{"formula": "SnSi3", "sg": "#115", "case": "(001) biaxial strain, ε = +3%", "xc": "LDA", "remark": "without LO-TO splitting", "highest-frequency Γ mode without LO–TO splitting [cm⁻¹]": 434}
{"formula": "Li4Au2InSn", "sg": "R3m", "xc": "PBEsol", "volume per atom [Å³/atom]": 16.6}